Calculated properties

## Si₃H₈* → SiH₃SiHSiH₃* + H* on the Si-terminated CoSi₂(111) surface with 1.3 iPr-amd/nm² preadsorbed, 1.49 nm² cell, iPr-amd: N,N'-diisopropylacetamidinate
RPBE//rev-vdW-DF2 results
remark: not checked against measurements; an adsorbed state may be short-lived
reaction energy (each species adsorbed separately): 0.47 eV

## O vacancy with added S near the HfO₂/Si(001) interface, interface 1 (upper Si(001) against HfO₂) + 0.3 Å into a-HfO₂
HSE06 hybrid DFT results
remark: one site in one model; not checked against measurements
binding energy (positive if bound) relative to a free S atom (charge +1 before and after): 5.18 eV

## gas-phase reaction AlMeCl2(NMe3) → AlMeCl2 + NMe3
a collision-limit estimate on ωB97M-V//PBE0-D3(BJ) results
remark: not checked against measurements
log10 of an upper bound on the high-pressure rate constant in s⁻¹ (200 °C): 2.0
log10 of an upper bound on the high-pressure rate constant in s⁻¹ (300 °C): 5.0
log10 of an upper bound on the high-pressure rate constant in s⁻¹ (400 °C): 7.0

## low-cristobalite SiO₂(101) carrying 4.9 single (Q³) SiOH groups per 100 Å², reaction O-H* + SnI4 → O-SnI3* + HI (first ligand exchange), 1.63 nm² surface cell
HSE06-D3(BJ)//r2SCAN+rVV10 with a ωB97M-V cluster correction results
remark: r2SCAN+rVV10 missed its lab check on barriers
activation barrier (from the adsorbed state): 1.37 eV
transition-state energy (relative to the separated reactants): 0.43 eV
reverse barrier (from the adsorbed products): 0.59 eV
overall barrier (largest rise from any state to a later one, desorption included): 1.37 eV

## amorphous In-Ga-Zn-O (In:Ga:Zn = 2:3:1), O atom (bonded to 3 Ga; 2.64 Å from the defect) at an O vacancy with one H 3.0 Å away (charge -1; as H on metal; the missing O was bonded to 2 Ga and 1 Zn; the metals nearest to the vacant site are Zn at 1.8 Å, In at 2.0 Å, In at 2.5 Å, Ga at 3.3 Å and Ga at 3.5 Å)
r2SCAN meta-GGA results
remark: not checked against measurements; a learned potential made the glass; metals trap two of the electrons, and in HSE06 such forms are almost never as stable as charge +1; includes a lasting rearrangement of the glass; without the cell's charged background, about 0.2 eV higher per unit of positive charge; with the core hole its sign may differ
initial-state O 1s binding-energy shift (relative to its element's mean in the defect-free film): 0.96 eV
initial-state O 1s binding-energy shift (relative to the same atom without the defect): 0.23 eV

## diamond-cubic Ge (Fd-3m), Ga on Ge's site next to S on Ge's site, at the measured lattice, charge 0, spin 1/2, about C3v symmetry, nucleus: Ge with 4 Ge at 2.45 to 2.46 Å, 3.94 Å from the atom with the most spin, mean of 6 alike
r2SCAN on HSE06 geometries results
remark: the cell is far too small for this state; sensitive to the k-mesh; rough, as it's sensitive to the k-mesh; the isotropic part lacks core polarization
isotropic ⁷³Ge hyperfine coupling a: -19.8 MHz
axial ⁷³Ge hyperfine coupling b (A∥ = a + 2b): -0.54 MHz

## AlCl2I(a) → AlCl2(a) + I(a) on the Al-terminated (100) face of NiAl
optB88-vdW//rev-vdW-DF2 results
remark: this method puts whole depositions too far uphill
reaction energy (each species adsorbed separately): -0.10 eV

## cubic Y2O3 (Ia-3), F on O's site next to Ge on Y's site, charge -1, spin 1/2, on the Y site with 6 O at a mean 2.28 Å, about C1 symmetry, nucleus: O with 1 Ge at 1.92 Å and 3 Y at 2.26 to 2.42 Å, 1.92 Å from the atom with the most spin
HSE06 hybrid DFT results
isotropic ¹⁷O hyperfine coupling a: -4.34 MHz
axial ¹⁷O hyperfine coupling b (A∥ = a + 2b): -6.93 MHz
quadrupole coupling eQVzz/h of ¹⁷O: -3.13 MHz
field-gradient asymmetry η: 0.20
net spin on the atom (in its Voronoi cell): 0.050 electrons
net s spin on the atom (in its PAW sphere): 0.001 electrons

## rutile SnO₂, Rh_Sn center, charge +1, spin 1, about D2h symmetry, nucleus: O with 1 Rh at 1.96 Å and 2 Sn at 2.10 to 2.13 Å, 1.96 Å from the atom with the most spin, mean of 4 alike
HSE06 hybrid DFT results
remark: the sign means little, as η is near 1
quadrupole coupling eQVzz/h of ¹⁷O: 5.38 MHz
field-gradient asymmetry η: 0.91

## thermal ALD of Ni on Ni(111) from Ni(CO)4, then N2H4, doses: 10 Pa for 2 s then 100 Pa for 10 s, with 5 s purges
a mean-field microkinetic model on rev-vdW-DF2 (worse than guessing on published processes) results
remark: this model missed its lab check; may miss an oxide, with no Hubbard U; the model has no sink for the precursor's carbon, so any that stays limits growth; saturation is unsure, as dense layers rebuild the surface; unlimited, CVD-like growth from an endless supply of gas, with solid Ni3N (which is unstable to its elements at 300 °C, and so stands for an impure film) favoured
net Ni growth per cycle (100 °C): 3.4 atoms/nm²
net Ni growth per cycle (200 °C): 2200 atoms/nm²

## amorphous In-Ga-Zn oxide (In:Ga:Zn = 1:3:6), Zn atom (bonded to 5 O; to 4 O without the defect; 2.40 Å from the defect) at interstitial H (charge -1; as a hydroxyl; nearest metals Zn at 2.4 Å, In at 2.6 Å, Ga at 2.6 Å, Ga at 2.6 Å and Zn at 2.7 Å)
r2SCAN meta-GGA results
remark: not checked against measurements; a learned potential made the glass; metals trap two of the electrons, and in HSE06 such forms are almost never as stable as charge +1; without the cell's charged background, about 0.2 eV higher per unit of positive charge; with the core hole its sign may differ
initial-state Zn 1s binding-energy shift (relative to its element's mean in the defect-free film): 0.32 eV
initial-state Zn 1s binding-energy shift (relative to the same atom without the defect): 0.00 eV

## initially bare Cu(111), then modified (added O: 4.6 per nm²), recoil ejection of CuO from the surface, kick along the outward normal to the group CuO as a whole with ligands that it shared with its neighbours, which has 9 Cu-Cu and 2 O-Cu bonds to the surface and whose Cu lies 1.10 Å below the highest atom, 0.66 nm² cell at 0 K
r2SCAN molecular dynamics results
remark: this method missed its lab check on differences between elements' cohesive energies; the threshold for a recoil of one of its atoms alone could be quite different
threshold recoil energy: 7.75 eV
ratio of the threshold recoil energy to the frozen-atom removal energy: 1.22

## Mg impurity at the (11-22) symmetric tilt boundary with [1-100] tilt axis in hexagonal close-packed Ru, one solute per 0.95 nm² of GB, occupying the Ru site that is most compressed
r2SCAN meta-GGA results
remark: this method missed its lab check
segregation energy from a substitutional site in bulk Ru (negative if bound): -0.16 eV

## monoclinic ZrO₂, C_O–Sr_Zr complex, charge -1, spin 1/2, on the O site with 3 Zr at a mean 2.09 Å, about C1 symmetry, nucleus: C with 1 O at 1.44 Å and 2 Zr at 2.16 to 2.27 Å, part of the defect and with the most spin
DD-PBE0 on HSE06 geometries results
isotropic ¹³C hyperfine coupling a: 68.7 MHz
axial ¹³C hyperfine coupling b (A∥ = a + 2b): 61.1 MHz
net spin on the atom (in its Voronoi cell): 0.692 electrons

## wurtzite Zn₀.₆₇Mg₀.₃₃O(0001) sandwiched between short-circuited N-terminated MoN(0001) electrodes, film of 8 cation planes, ordered alloy, rarer cation arranged in zigzag chains, MoN in the NiAs structure strained in-plane to the film, abrupt interfaces and a single domain, plane 1 at the interface P points away from
r2SCAN+rVV10 results
remark: not checked against measurements; an electrode reconstructed
mean cation Bader charge in cation plane 1: 1.46 e
mean cation Bader charge in cation plane 2: 1.44 e
mean cation Bader charge in cation plane 3: 1.41 e
mean cation Bader charge in cation plane 4: 1.41 e
mean cation Bader charge in cation plane 5: 1.41 e
mean cation Bader charge in cation plane 6: 1.41 e

## ordered Hf₀.₅Zr₀.₅O₂ (Pc), Cr_Hf center, total magnetization (μB): 2 for q = 0, 3 for q = -1
DD-r2SCAN results
mass-weighted displacement ΔQ between the charge states (0/-1): 2.49 amu^½ Å
largest displacement of an atom between the charge states (0/-1): 0.24 Å

## HF-mediated Si–Ge bond scission in the SiGe model cluster Si(OH)₃-Ge(GeH₃)₃ in water, explicit solvation by 3 further H2O, 1 mol dm⁻³ etchant, by an associative mechanism
PBE0-D3(BJ)/SMD//B3LYP-D4 results
remark: this method missed its lab check
Gibbs energy of the reactant complex relative to the separated reactants (25 °C): 8.3 kJ/mol
Gibbs energy of the first transition state relative to the separated reactants (Si-F forms and 2 H transfers, 25 °C): 50.4 kJ/mol
Gibbs energy of the first intermediate relative to the separated reactants (adduct, 25 °C): 44.6 kJ/mol
Gibbs energy of the second transition state relative to the separated reactants (Si-Ge breaks, 25 °C): 43.7 kJ/mol
Gibbs energy of the second intermediate relative to the separated reactants (with the bond broken and a new group on the center, 25 °C): 22.4 kJ/mol
Gibbs energy of the third transition state relative to the separated reactants (H transfer, 25 °C): 20.6 kJ/mol

## Si(100)-(2×1):H with one H bonded to each Si of every dimer, band of the C-C stretch of CH bonded to two C and Hf (mixed with the bend of CH bonded to two C and Hf; C-C stretch of CH3 bonded to C; the highest in wavenumber of 3 such; 2 modes per cell) at the reacting site after the step Si-H* + Hf(MeCp)2Me(OMe) → Si-Hf(MeCp)2(OMe)* + CH4, 1.2 nm² supercell
DFT (PBEsol) results
remark: the product may have lower forms
mean length of the stretching bonds: 1.417 Å

## C_i near the interface of nitrided SiO₂ with polar-face 4H-SiC, 0.6 Å into the amorphous SiO2 from interface 2, the C face, (000-1), of 4H-SiC against nitrided SiO2, bonded to 1 C + 3 Si at charge +2, bonded to 1 C + 2 Si at charge -4
HSE06 hybrid DFT results
remark: one site in one model; its rebonding leaves an atom further out short of a bond; the defect moves or rebonds away from this site
net spin moment (charge state -2): 2 μB
length of the C atom's shortest bond, to C (charge state -2): 1.406 Å
intrinsic atomic orbital (IAO) charge of the C atom (charge state -2): -0.63 e
largest Hirshfeld spin of one atom, on C (charge state -2): 0.63 μB

## HfSiO4 (I41/amd), Ti on Hf's site next to interstitial H, charge 0, spin 1/2, about C1 symmetry, nucleus: O with 1 Si at 1.61 Å, 1 Ti at 2.03 Å and 1 Hf at 2.20 Å, 2.03 Å from the atom with the most spin
HSE06 hybrid DFT results
isotropic ¹⁷O hyperfine coupling a: 5.76 MHz
axial ¹⁷O hyperfine coupling b (A∥ = a + 2b): -2.62 MHz
quadrupole coupling eQVzz/h of ¹⁷O: 3.17 MHz
field-gradient asymmetry η: 0.89
net spin on the atom (in its Voronoi cell): 0.022 electrons
net s spin on the atom (in its PAW sphere): -0.001 electrons

## amorphous ternary oxide containing indium and zinc in a mole ratio of 1 to 2, Zn atom (with a share of the trapped electrons; neighbours O at 1.96, 2.02 and 2.06 Å; nearest metal Zn at 2.46 Å; 1.78 Å from the defect) at an O vacancy holding one H (charge -1; as H on metal; the missing O was bonded to 5 Zn; nearest metals Zn at 1.8 Å, Zn at 1.9 Å, Zn at 2.1 Å, Zn at 2.2 Å and Zn at 2.3 Å)
LAK ΔSCF on r2SCAN geometries results
remark: not checked against measurements; a learned potential made the glass; it may ionize in a larger cell; metals trap two of the electrons, and in HSE06 such forms are almost never as stable as charge +1; without the cell's charged background, about 0.2 eV higher per unit of positive charge
core-level Zn 2p binding-energy shift (relative to its element's mean in the defect-free film): -0.25 eV

## alpha-Al₂O₃ (R-3c), C_Al–Zn_Al complex, charge +1, spin 1/2, about C1 symmetry, nucleus: O with 3 Al at 1.77 to 1.87 Å, 2.58 Å from the atom with the most spin
r2SCAN on HSE06 geometries results
remark: in a test radical the isotropic part was over 25% off the all-electron value
isotropic ¹⁷O hyperfine coupling a: -13.4 MHz
axial ¹⁷O hyperfine coupling b (A∥ = a + 2b): -9.52 MHz

## gaseous VI, name: vanadium monoiodide
binary-encounter-Bethe (BEB) theory on Hartree-Fock orbitals with an ωB97M-V threshold results
remark: not checked against measurements; its ionization threshold is unsure
total electron-impact ionization cross section at 8 eV: 0.240 Å²
total electron-impact ionization cross section at 10 eV: 1.21 Å²
total electron-impact ionization cross section at 12 eV: 2.92 Å²
total electron-impact ionization cross section at 15 eV: 5.26 Å²
total electron-impact ionization cross section at 20 eV: 7.87 Å²
total electron-impact ionization cross section at 30 eV: 10.4 Å²

## gas-phase oxidative addition TaHCp2 + CH3OH → TaH2(CH3O)Cp2
ωB97X-D3(BJ) results
remark: the path may end in a higher isomer of the product
O-H distance (broken bond, in the product): 3.49 Å
O-H Mayer bond order (broken bond, in the product): 0.00
Ta-O distance (new bond in the product): 2.02 Å
Ta-O Mayer bond order (new bond in the product): 0.90
Ta-H distance (new bond in the product): 1.73 Å
Ta-H Mayer bond order (new bond in the product): 0.86

## cubic In₂O₃, Pd_In center, 6-fold O-coordinated In site, mean distance 2.18 Å, total magnetic moment 0 μB for q = +1 and 1 μB for q = 0
r2SCAN meta-GGA results
remark: one charge would lose its carrier to a band; the host also self-traps holes; such barriers missed their lab check, and real ones can be far lower
classical capture barrier from the configuration-coordinate curves (hole capture at charge 0): 0.15 eV

## GaN(10-10) (one NH₂ per top Ga, one H per top N) after HF adsorption of 8.1 nm⁻², removal of one surface atom as GaF3(g), surface unit cell of 0.99 nm²
r2SCAN+rVV10 results
remark: not checked against measurements; an upper bound
removal energy (at the easiest site found, with any ligands taken from the surface): 4.56 eV

## [TiO(H₂O)₅]²⁺(aq) + C₄H₆O₅(aq) ⇌ [TiO(C₄H₆O₅)(H₂O)₄]²⁺(aq) + H₂O, ligand, in any protonation state: L-malate
ωB97M-V/SMD//B3LYP-D4 with no outer waters results
remark: not checked against measurements, and ωB97M-V/SMD's mean absolute error on binding constants is 9.3 log units
log10 of the equilibrium constant at 25 °C: -2.3
standard Gibbs energy of reaction at 25 °C: 13.2 kJ/mol

## P_Si–H complex near the Si(001)/Si₃N₄ interface, Si side of interface 1, d = 1.2 Å
HISS results
remark: one site in one model; not checked against measurements
passivation reaction energy (negative if exothermic) exchanging atoms with H2 molecules (Fermi level at mid-gap of Si): 0.05 eV

## amorphous carbon-doped silicon oxide (SiCOH) with a methyl/Si molar ratio of one third (represented by Si₃₀C₁₀O₅₅H₃₀), reaction Si-CH3 + HBr → Si-Br + CH4 of one molecule with one Si-CH3 bond, for a single bond of 1.83 Å chosen as representative, the attacked Si having 3 O and 1 C nearest neighbours and the leaving C having 3 H and 1 Si at 109°, 111° and 112° to the bond, molecule adjacent prior to reaction
r2SCAN+rVV10 results
remark: the glass is a bond-switching model
Bader charge of the attacked Si: 3.16 e
Bader charge of the leaving C: -0.77 e
Bader charge of the molecule's Br: -0.16 e
Bader charge of the transferred H: 0.17 e

## H-terminated 4H-SiC(000-1) (one H per top C atom) after adsorption of 1.0 O per nm², removal of one surface atom as SiO(g), surface unit cell of 0.98 nm²
rev-vdW-DF2//r2SCAN+rVV10 results
remark: not checked against measurements; a rebuilt layer, which a real surface needn't reach; an upper bound; on the hexagonally stacked one of this polytype's two terraces
removal energy (at the easiest site found, with any ligands taken from the surface): 7.94 eV

## aqueous etching reaction in which HF acts with HCl to split the Si–N bond of Si(NH₂)(OH)₂-NHSiH₃ (a model cluster for Si3N4), microsolvated by 3 additional H2O, c(preassociated etchant) = 1 mol/L, associative path
PBE0-D3(BJ)/SMD//B3LYP-D4 results
remark: this method missed its lab check
Gibbs energy of the reactant complex relative to the separated reactants (25 °C): -34.7 kJ/mol
Gibbs energy of the first transition state relative to the separated reactants (Si-F forms and H transfer, 25 °C): -13.6 kJ/mol
Gibbs energy of the first intermediate relative to the separated reactants (adduct, 25 °C): -45.6 kJ/mol
Gibbs energy of the second intermediate relative to the separated reactants (adduct, 25 °C): -76.4 kJ/mol
Gibbs energy of the product complex relative to the separated reactants (25 °C): -102.5 kJ/mol

## gas-phase reaction RuO(NH₂)₂F₂ + NH₃ → RuO(NH₂)₃F + HF
transition-state theory with Eckart tunneling on ωB97M-V//ωB97X-D3(BJ) (ωB97X-V for some structures) results
remark: this method missed its lab check on rates
log10 of the reaction probability per collision (100 °C, high-pressure limit): -9.2
log10 of the reaction probability per collision (200 °C, high-pressure limit): -8.3
log10 of the reaction probability per collision (300 °C, high-pressure limit): -7.7
log10 of the reaction probability per collision (400 °C, high-pressure limit): -7.2